{"formula": "beta-Si3N4", "sg": "P63/m", "case": "interstitial Si, charge -1, spin 1/2, about Cs symmetry, nucleus: N with 3 Si at 1.70 to 1.83 Å, 2.85 Å from the atom with the most spin, mean of 2 alike", "xc": "r2SCAN on HSE06 geometries", "remark": "in a test radical the isotropic part was over 25% off the all-electron value", "isotropic ¹⁴N hyperfine coupling a [MHz]": 7.03, "axial ¹⁴N hyperfine coupling b (A∥ = a + 2b) [MHz]": 2.46}
{"formula": "48° asymmetric boundary in hcp ruthenium where an (-1 1 0 2) plane meets an (-1 1 0 0) plane", "xc": "r2SCAN", "remark": "not checked against measurements", "grain boundary energy [J/m²]": 1.52}
{"formula": "peroxo species hosting self-trapped holes (charge state +2) in amorphous In-Ga-Zn-O (cation composition 3:2:1)", "case": "on atoms within a few Å of an O site at the top of the valence band, originally bonded to Ga at 1.96 Å, Zn at 1.97 Å, Zn at 2.04 Å, In at 2.32 Å, Fermi level at the conduction band minimum, against the perfect film", "xc": "DD-PBE0", "remark": "a learned potential made the glass; not checked against measurements, and a related check on crystals missed; one site in one model", "formation energy (charge +2) [eV]": 3.53}
{"formula": "OH-terminated amorphous SiO2 (4.1 OH nm⁻²)", "case": "reaction O-[C3H9Si]* + HfCp(NMe2)3 → O-Hf(C5H5)(NMe2)2* + [C3H9Si]NMe2 (HfCp(NMe2)3 = (cyclopentadienyl)tris(dimethylamido)hafnium) at a full inhibitor layer of (dimethylamino)trimethylsilane (bound by SiMe3(NMe2) + H* → SiC3H9* + C2H7N; 2.8 per nm²), less one molecule per cell,, 1.45 nm² surface unit cell", "xc": "HSE06-D3(BJ)//r2SCAN+rVV10", "remark": "not checked against measurements; one patch of a glass that a learned potential made; the slab has a lower form", "transition-state energy (relative to the separated reactants) [eV]": 1.96, "activation barrier (from the adsorbed state) [eV]": 2.78, "reaction energy (from the separated reactants to the adsorbed products) [eV]": 0.83, "reaction energy (from the separated reactants to the separated products) [eV]": -0.25}
{"formula": "isolated neutral Li–Li diatomic system", "case": "unrestricted formalism, lowest electronic state obtained", "xc": "scalar-relativistic r2SCAN", "net number of unpaired spins (0.6 Å apart)": 2, "net number of unpaired spins (0.7 Å apart)": 2, "net number of unpaired spins (0.8 Å apart)": 2, "net number of unpaired spins (0.9 Å apart)": 2, "net number of unpaired spins (1 Å apart)": 2, "net number of unpaired spins (1.1 Å apart)": 2}
{"formula": "Ag + La system (two neutral atoms in free space)", "case": "pair energy minus the sum of the isolated-atom energies, lowest state found", "xc": "scalar-relativistic CCSD(T)", "remark": "not checked against measurements; less sure, as one determinant describes the pair poorly", "interaction energy (1.5 Å apart) [eV]": 30.46, "interaction energy (1.6 Å apart) [eV]": 19.98, "interaction energy (1.8 Å apart) [eV]": 8.431}
{"formula": "an isolated pair of neutral Cr and Cs atoms", "case": "lowest electronic state found, the interaction energy over the bare nuclei's repulsion", "xc": "scalar-relativistic r2SCAN", "remark": "not checked against measurements", "screening function (1.3 Å apart)": 0.00349, "screening function (1.4 Å apart)": 0.00255, "screening function (1.5 Å apart)": 0.00187, "screening function (1.6 Å apart)": 0.00138, "screening function (1.8 Å apart)": 0.000727, "screening function (2 Å apart)": 0.000380}
{"formula": "otherwise bare Si(001)-2×1 with a single-atomic-layer Ge termination", "case": "reaction GeH2* → Ge* + H2(g) (elimination from an adsorbed fragment; the group's H leaves with one of its own H atoms) bridging neighbouring atoms of two dimers in one row (Ge and Ge), surface cell area 2.36 nm²", "xc": "transition-state theory on HSE06-D3(BJ)//r2SCAN+rVV10", "remark": "not checked against measurements; other bonds change too; the surface rearranged as it relaxed", "log10 of the rate constant of crossing the barrier in s⁻¹ (400 °C)": 5.0, "log10 of the rate constant of crossing the barrier in s⁻¹ (600 °C)": 7.0, "log10 of the rate constant of crossing the barrier in s⁻¹ (800 °C)": 8.2, "log10 of the rate constant of crossing the barrier in s⁻¹ (1000 °C)": 9.0}
{"formula": "a-Si:H with C_H = 10 at.% (simulation cell: H12Si108)", "case": "reaction Si-H + HF → Si-F + H2 of one molecule with one Si-H bond, minimum encountered when sampling such bonds", "xc": "rev-vdW-DF2 on r2SCAN+rVV10 geometries", "remark": "barely checked against measurements; a learned potential made the glass; some cells of the glass have a lower form; probably about 0.2 eV too low, to judge by coupled cluster on molecules", "transition-state energy (relative to the free gas and the empty glass) [eV]": 0.94}
{"formula": "rutile TiO2", "sg": "P42/mnm", "case": "interstitial Cu", "xc": "G0W0 from r2SCAN + r2SCAN relaxation energies", "remark": "a lower state may be missing; less sure for a partly filled d or f shell; the host's gap is unsure; not converged with the cell's size; not checked against measurements", "transition level above valence band (+2/+1) [eV]": 2.19}
{"formula": "gas-phase reaction Al(CH3CH(CH3)O)(CH3)2 + HOSiH2OSiH2OH → Al(OSiH2OSiH2OH)(CH3CH(CH3)O)(CH3) + CH4", "case": "path: direct proton transfer from the second OH; second reactant: a molecular model of a pair of neighbouring silanols; surface modeled: silica", "xc": "ωB97X-D3(BJ)", "transition-state entropy at 298 K and 1 bar (relative to the separated reactants, singlet path, step 1 of 2) [J/(mol K)]": -230.0, "zero-point contribution to the transition-state enthalpy (relative to the separated reactants, singlet path, step 1 of 2) [kJ/mol]": -0.8}
{"formula": "dissociative electron capture by gaseous SOBr2 to give SBr2 + O⁻", "xc": "ωB97M-V//ωB97X-D3(BJ)", "remark": "not checked against measurements", "thermochemical threshold energy at 0 K [eV]": 2.66}
{"formula": "electron-induced heterolytic cleavage SiFClBrI → SiFBrI⁺ + Cl⁻ in the gas phase", "xc": "B2GP-PLYP-D3(BJ)//ωB97X-D3(BJ)", "remark": "not checked against measurements", "thermochemical threshold energy at 0 K [eV]": 8.70}
{"formula": "ZnInGaO4", "sg": "R3m", "case": "Ti-for-Zn substitution, ordered cell, defect charge +2, defect density 1e20 cm⁻³, relaxation time approximation at 300 K, scattering by free carriers not included", "xc": "r2SCAN + T-matrix and Boltzmann transport", "remark": "this method missed its lab check on dopants that give free carriers; the defect's scattering is probably a little low; the real, disordered material conducts heat much less well", "phonon frequency (below which 50% of the heat is carried) [THz]": 1.5, "phonon mean free path (below which 50% of the heat is carried) [nm]": 230}
{"formula": "amorphous phase of In-Ga-Zn-O with 1:2:1 cation stoichiometry", "case": "O atom (neighbours Ga at 1.87 Å (which has 5 O), Ga at 1.88 Å (5 O), Zn at 2.01 Å (5 O)), defect-free quenched configuration #1, spectral broadening 1 eV, measured ZnO peak used as the energy calibration standard", "xc": "LAK with a full core hole on r2SCAN geometries", "remark": "such values missed their lab check; a learned potential made the glass", "peak energy of the O K-edge absorption (5th of 5 peaks) [eV]": 545.5}
{"formula": "Si(CH2CH2CF3)(OH)2-OSiH3 dissolved in water", "case": "reactant, before attack at the bond written as a dash", "xc": "B3LYP-D4/C-PCM", "Si-O distance (bond to the leaving group) [Å]": 1.628}
{"formula": "gas-phase dissociative ionization e⁻ + AlMeCl2 → AlMeCl + Cl⁺ + 2 e⁻", "xc": "r2SCAN-D4//ωB97X-D3(BJ)", "remark": "not checked against measurements", "thermochemical threshold energy at 0 K [eV]": 18.05}
{"formula": "an isolated pair of neutral C and Bi atoms", "case": "lowest electronic state found", "xc": "scalar-relativistic r2SCAN", "highest occupied orbital energy (1.8 Å apart) [eV]": -6.27, "highest occupied orbital energy (2 Å apart) [eV]": -5.93}
{"formula": "unsupported (001) nanosheet comprising 6 cationic layers of t-Hf0.5Zr0.5O2 (P42/nmc)", "case": "indices for lattice parameters 3.6, 3.6 and 5.2 Å, cation planes alternately Hf and Zr, 1×2 slab, pristine surfaces", "xc": "one-shot HSE06 on r2SCAN+rVV10 orbitals and geometries", "remark": "not checked against measurements; it may have no barrier to the lower form; only metastable; the k-mesh can miss a band edge", "electron affinity (from the bulk band edge, mean of both faces) [eV]": 2.90}
{"formula": "amorphous In-Ga-Zn oxide (In:Ga:Zn = 1:1:2)", "case": "O atom (bonded to 3 In; 3.87 Å from the defect) at interstitial H (charge +1; as a hydroxyl; nearest metals Ga at 2.3 Å, Zn at 2.4 Å, Ga at 2.7 Å, Zn at 2.9 Å and Ga at 3.6 Å)", "xc": "r2SCAN", "remark": "not checked against measurements; a learned potential made the glass; without the cell's charged background, about 0.2 eV higher per unit of positive charge; with the core hole its sign may differ", "initial-state O 1s binding-energy shift (relative to its element's mean in the defect-free film) [eV]": -0.54, "initial-state O 1s binding-energy shift (relative to the same atom without the defect) [eV]": 0.00}
{"formula": "the gas-phase ion-pair formation e⁻ + NHiPr → (CH3)2CNH⁺ + H⁻ + e⁻", "case": "parent molecule: isopropylaminyl radical", "xc": "ωB97M-V//ωB97X-D3(BJ)", "remark": "not checked against measurements", "thermochemical threshold energy at 0 K [eV]": 9.23}
{"formula": "gaseous Ge(SiMe3)Cl3", "case": "name: trichloro(trimethylsilyl)germane", "xc": "ωB97M-V without VV10//ωB97X-D3(BJ)", "remark": "not checked against measurements", "mean static electronic polarizability [Å³]": 20.5}
{"formula": "RuAl", "sg": "Pm-3m", "case": "freestanding 1.05 nm thick membrane with (110) surface orientation, made, 5 monolayers, 300 K, transport along [001]", "xc": "PBEsol on rescaled r2SCAN geometries", "remark": "not checked against measurements; functionals differ widely on its moments", "ballistic conductance per width (Fermi level shifted by -0.2 eV) [G₀/nm]": 16.9, "ballistic conductance per width (Fermi level shifted by -0.1 eV) [G₀/nm]": 16.6, "ballistic conductance per width (Fermi level shifted by +0.1 eV) [G₀/nm]": 15.2, "ballistic conductance per width (Fermi level shifted by +0.2 eV) [G₀/nm]": 13.3}
{"formula": "electron-induced heterolytic cleavage GeClI → GeCl⁺ + I⁻ in the gas phase", "xc": "ωB97M-V//ωB97X-D3(BJ)", "remark": "not checked against measurements", "thermochemical threshold energy at 0 K [eV]": 7.03}